{"formula": "HNEtMe adsorbed on bare NiSi(010), in the setting Pnma, whose b is the shortest axis", "case": "0.89 intact molecules per nm²", "xc": "rev-vdW-DF2", "remark": "not checked against measurements; may include a relaxation of the slab itself; the thin slab distorts; the surface is metastable, as it has a lower form", "adsorbate binding energy Eb (more negative = stronger binding) [eV]": -1.59}
{"formula": "vacancy-compensated Ba-doped Hf0.5Zr0.5O2 in the antipolar Pbca structure, 6.25% Ba on cation sites, 3.12% V_O on O sites", "case": "unstressed, disorder represented by a single Hf15Zr15Ba2O62 quasirandom cell", "xc": "r2SCAN+rVV10", "mean Bader charge on Ba atoms [e]": 1.54, "mean Bader charge on Hf atoms [e]": 2.72, "mean Bader charge on Zr atoms [e]": 2.68, "mean Bader charge on O atoms [e]": -1.35}
{"formula": "reactant adduct in the vapor-phase ligand-exchange step MoOF4 + AlH(CH3)2 → MoH(O)F3 + Al(CH3)2F", "case": "singlet spin state", "xc": "ωB97X-D3(BJ) (ωB97X-V for some structures)", "ΔS(298 K, 1 bar) relative to separated reactants [J/(mol K)]": -169.7}
{"formula": "ordered Hf0.5Zr0.5O2", "sg": "Pc", "case": "point defect V_O, polar orthorhombic phase, Hf and Zr in alternate (001) planes, charge 0, on the O site with 2 Hf at 2.12 to 2.24 Å and 2 Zr at 2.15 to 2.26 Å, atom: Zr with 6 O at 2.05 to 2.24 Å, 2.1 Å from the defect", "xc": "r2SCAN ΔSCF", "remark": "such values missed their lab check, which had only other elements", "Zr 3d core-level shift relative to the perfect crystal [eV]": -1.12, "initial-state Zr 3d binding-energy shift with respect to the pristine crystal [eV]": -0.52, "ΔEB(Zr 3d) due to final-state effects (vs. the pristine host) [eV]": -0.60}
{"formula": "In-Ga-Zn oxide (amorphous, 1:4:1 metal atomic ratio)", "case": "O atom (bonded to 4 Ga; to 3 Ga without the defect; 3.33 Å from the defect) at interstitial H (charge -1; as a hydroxyl; nearest metals Ga at 2.4 Å, Ga at 2.4 Å, Ga at 2.4 Å, Ga at 2.5 Å and Ga at 2.8 Å)", "xc": "LAK on r2SCAN geometries", "remark": "such values missed their lab check; a learned potential made the glass; it may ionize in a larger cell; metals trap two of the electrons, and in HSE06 such forms are almost never as stable as charge +1", "oxygen-17 quadrupolar coupling C_Q [MHz]": 3.72}
{"formula": "isolated neutral Ni–La diatomic system", "case": "most stable electronic state found, E = 0 for the dissociated atoms", "xc": "scalar-relativistic CCSD(T)", "remark": "not checked against measurements", "V(r = 1 Å) [eV]": 142.6, "V(r = 1.3 Å) [eV]": 30.42, "V(r = 1.4 Å) [eV]": 17.43, "V(r = 1.5 Å) [eV]": 9.279, "V(r = 1.6 Å) [eV]": 4.230, "V(r = 1.8 Å) [eV]": -0.625}
{"formula": "pristine W(110)", "case": "reaction MoCl5 → MoCl4* + Cl* at a full inhibitor layer of butanethiol (bound by BuSH → C4H9* + S* + ½ H2; 2.7 per nm²), lateral cell area: 1.48 nm²", "xc": "rev-vdW-DF2//r2SCAN+rVV10", "remark": "not checked against measurements; the inhibitors move aside, over an unknown barrier", "reaction energy from the separated reactants to the adsorbed products [eV]": -4.35}
{"formula": "quartz (SiO2)", "sg": "P3221", "case": "point defect Ag_Si, global-minimum configuration found for each charge state", "xc": "DD-r2SCAN", "remark": "not checked against measurements", "trace of the relaxation volume tensor for q = -2, EF at the VBM [Å³]": 22.7, "defect relaxation volume in charge state -2 at EF = E_CBM [Å³]": -18.6}